Computed values

At the r2SCAN level, the CoPTe(010) surface in P2₁/c, #14 (film thickness 11.5 Å) shows an ionization potential (IP) of 4.9 eV.
According to PBEsol, the Ca₄MgTe₅(11-20) surface in R-3m, #166 (film thickness 8.8 Å) has an ionization potential (IP) of 4.5 eV.
At the rVV10 level, a two-dimensional structure of RhTeBr in P2₁/m, #11 (N = 4 layers) shows an ionization potential (IP) of 5.9 eV.
According to r2SCAN, a film with its surfaces parallel to the (110) planes of CdSiSb₂ (film thickness ~9 Å, plane indexed on the ordered lattice) has an ionization potential (IP) of 4.8 eV.
According to HISS, the BaMoF₆(11-20) surface in R-3m, #166 (film thickness 3.7 Å) has an ionization potential (IP) of 7.6 eV.
At the HSE06 level, a sheet of Bi2Sb2S3Te3 shows an ionization potential (IP) of 5.4 eV.
At the HSE06 level, the GaAlAsSb(11-20) surface in R3m, #160 (film thickness 6.3 Å) shows an ionization potential (IP) of 5.4 eV.
According to r2SCAN, the Ca₃InN₃(001) surface in Cmcm, #63 (film thickness 12.5 Å) has an ionization potential (IP) of 3.6 eV.
At the r2SCAN level, the (100) surface of MgZnO2 in P-4m2 (14.6 Å film) shows an ionization potential (IP) of 5.7 eV.
According to HSE06, the InMnF₃(010) surface in Ama2, #40 (film thickness 13.5 Å) (remark: not the ground state) has an ionization potential (IP) of 5.7 eV.
According to r2SCAN, a (001)-oriented surface of aragonite (calcium carbonate) (film thickness 7.9 Å) has an ionization potential (IP) of 5.3 eV.
At the r2SCAN+D4 level, Te substituting for Se in a sheet of Th2S2SeH2 (1 in 4) shows an ionization potential (IP) of 7.4 eV.
At the r2SCAN level, the CaAuAs(11-20) surface in P6₃mc, #186 (film thickness 4.4 Å) shows an ionization potential (IP) of 4.2 eV.
According to LDA, the GaAl₃As₂Sb₂(11-20) surface in P3m1, #156 (film thickness 8.3 Å) has an ionization potential (IP) of 5.2 eV.
At the rSCAN level, the beryllium diphosphide(001) surface in P2₁/c, #14 (film thickness 10.3 Å) shows an ionization potential (IP) of 5.4 eV.
According to HSE06+D3(BJ), a sheet of In2Sb2Se3Te3 in C2/m (2 layers) has an ionization potential (IP) of 5.6 eV.
According to r2SCAN, the γ-manganese dioxide(001) surface in C2/m, #12 (film thickness 10.5 Å) (remark: not the ground state) has an ionization potential (IP) of 7.3 eV.
At the PBEsol level, the Ra₂CaSeO₆(110) surface in Fm-3m, #225 (film thickness 11.7 Å) shows an ionization potential (IP) of 5.0 eV.
At the HSE06 level, the scheelite-type calcium molybdate(001) surface in I4₁/a, #88 (film thickness 5.7 Å) shows an ionization potential (IP) of 8.5 eV.
According to PBEsol, the strontium orthovanadate(100) surface in C2, #5 (film thickness 8.7 Å) has an ionization potential (IP) of 5.9 eV.
According to LDA, a two-dimensional structure of ScSb₅Se₆Te₃ in Cm, #8 (1-layer-thick film) (remark: doubtful) has an ionization potential (IP) of 4.8 eV.
At the vdW-DF2 level, the Tl₂Pd₃Se₄(110) surface in Fmmm, #69 (film thickness 10.8 Å) shows an ionization potential (IP) of 5.2 eV.
At the HSE06 level, the InGa₂P₃(100) surface in C2/m, #12 (film thickness 11.9 Å) shows an ionization potential (IP) of 5.0 eV.
According to r2SCAN+D3(BJ)-ATM, a sheet of BiSb2GaTe6 in Cm (2 layers) (remark: doubtful) has an ionization potential (IP) of 5.0 eV.
According to HSE06, a two-dimensional structure of SnHgSe₂ in R3m, #160 (N = 3 layers) (remark: doubtful: the run may have ended in a false, metastable or unconverged electronic or spin state) has an ionization potential (IP) of 4.5 eV.
According to HSE06+SOC, a two-dimensional structure of SiBiTe₃ has an ionization potential (IP) of 5.6 eV.
At the r2SCAN+D4 level, the Cs₂Ga₂As₂O(110) surface in C2/m, #12 (film thickness 3.8 Å) shows an ionization potential (IP) of 3.2 eV.
At the r2SCAN level, the In₃Al₂P₄As(100) surface in Imm2, #44 (film thickness 8.1 Å) shows an ionization potential (IP) of 5.5 eV.
According to r2SCAN+D3(BJ)-ATM, the (110) surface of Ca2BiF in P21/c (10.6 Å film) has an ionization potential (IP) of 4.0 eV.
At the HSE06 level, the (110) surface of γ-CuI in F-43m (8.4 Å film) shows an ionization potential (IP) of 5.6 eV. As measured, CuI (F-43m) has an ionisation energy of 5.2 eV.
According to BEEF-vdW, the AgBS₂(001) surface in C2/c, #15 (film thickness 6.9 Å) has an ionization potential (IP) of 6.4 eV.
At the HISS level, the InGaPAs(010) surface in Pmm2, #25 (film thickness 10.2 Å) shows an ionization potential (IP) of 5.5 eV.